First-principles data

Crystal; Space group; Theory; Computed band gap [eV]; measured
PtSnSe; Pmn21; r2SCAN+rVV10; 0.00; -
monoclinic BiBO₃; Cc, #9; r2SCAN; 3.84; -
orthorhombic AgHgSI; Pmma, #51; HSE06; 2.35; -
CdSbO2Br; P21/m; an optimally tuned hybrid with spin-orbit coupling; 3.92; -
orthorhombic SiHBr; Pnma, #62; r2SCAN+rVV10; 2.49; -
cubic Ni₂TiAl; Fm3̄m, #225; PBE; 0.00; band gap 0 eV (Heusler, a metal, no gap)
FePS; P21/c; HSE06; 2.09; band gap 0.25 eV (arsenopyrite type, ceramic, thermal gap, from data above 500 K, resistivity versus temperature)
triclinic VH₂BO₅; P1̄, #2; HSE06; 4.45; -
HgZn2S3; Cmc21; an optimally tuned hybrid with spin-orbit coupling; 2.53; -
CaAlB4; P6/mmm; r2SCAN; 0.00; -
orthorhombic LiAg₃O₂; Ibam, #72; HSE06; 1.84; -
liberite (Li₂BeSiO₄); -; HSE06; 8.04; -
Ba2TeI2; R-3m; HSE06; 3.42; -
orthorhombic NaNbN₂; Pna2₁, #33; HSE06; 3.35; -
orthorhombic PN; Pnma, #62; HSE06; 2.26; -
rhombohedral Ag₂ScInS₄; R3̄m, #166; HSE06; 1.50; -
tetragonal Li₂AlBS₄; I4̄, #82; r2SCAN; 3.50; -
rhombohedral Cs₂Ba(TeO₃)₂; R3̄m, #166; r2SCAN+rVV10; 3.80; -
orthorhombic Na₃AgO₂; Ibam, #72; HSE06; 2.28; -
NaBa2O; Cmme; HSE06; 0.00; -
half-Heusler HfIrSb; F-43m; HSE06; 1.66; -
cubic LiCaH₃; Pm3̄m, #221; HSE06; 2.19; -
orthorhombic YMoB₄; Cmmm, #65; r2SCAN; 0.00; YMoB4 (Pbam): band gap 0.28 eV (resistivity vs temperature)
monoclinic Na₂H(OH); P2₁/m, #11; r2SCAN+rVV10; 3.89; -